crystal  case  method  remark  result
amorphous In-Zn oxide (In:Zn = 1:1)  In atom (bonded to 5 O at 2.07 to 2.42 Å), defect-free, quenched sample 7  HSE06 on r2SCAN geometries  such values missed their lab check, which had only other elements; a learned potential made the glass  quadrupole coupling C_Q of ¹¹⁵In -192 MHz
amorphous indium zinc oxide with an atomic In:Zn ratio of 2:1  In atom (with a share of the trapped electrons; neighbours O at 2.14, 2.18, 2.21 and 2.33 Å; nearest metal In at 2.94 Å; 1.91 Å from the defect) at an O vacancy (charge 0; the missing O was bonded to 2 In and 1 Zn; nearest metals In at 1.5 Å, In at 1.9 Å, Zn at 2.1 Å, Zn at 3.6 Å and In at 3.6 Å)  HSE06 on r2SCAN geometries  such values missed their lab check, which had only other elements; a learned potential made the glass; includes a lasting rearrangement of the glass  quadrupole coupling C_Q of ¹¹⁵In -288 MHz; field-gradient asymmetry η 0.18
non-crystalline In–Ga–Zn oxide with [In]:[Ga]:[Zn] = 3:2:1  In atom (bonded to 5 O; 2.74 Å from the defect) at interstitial H (charge -1; as a hydroxyl; nearest metals Zn at 2.4 Å, Zn at 2.6 Å, Ga at 2.7 Å, In at 2.7 Å and In at 3.0 Å)  r2SCAN  such values missed their lab check, which had only other elements; a learned potential made the glass; metals trap two of the electrons, and in HSE06 such forms are almost never as stable as charge +1; includes a lasting rearrangement of the glass; the sign means little, as η is near 1  quadrupole coupling C_Q of ¹¹⁵In -111 MHz; field-gradient asymmetry η 0.93
In2O3 in the amorphous phase  In atom (bonded to 6 O at 2.06 to 2.29 Å), quenched structure 6, no defects  r2SCAN  such values missed their lab check, which had only other elements; a learned potential made the glass  quadrupole coupling C_Q of ¹¹⁵In 155 MHz; field-gradient asymmetry η 0.81
amorphous indium zinc oxide with an atomic In:Zn ratio of 5:1  In atom (neighbours O at 2.07, 2.13, 2.18 and 2.19 Å; H at 1.86 Å; nearest metal In at 3.18 Å; 1.86 Å from the defect) at an O vacancy holding two H (charge +2; as one H on metal and a hydroxyl; the missing O was bonded to 3 In; nearest metals In at 2.0 Å, In at 2.1 Å, In at 2.3 Å, Zn at 3.4 Å and In at 3.6 Å)  LAK on r2SCAN geometries  such values missed their lab check, which had only other elements; a learned potential made the glass  quadrupole coupling C_Q of ¹¹⁵In 129 MHz; field-gradient asymmetry η 0.50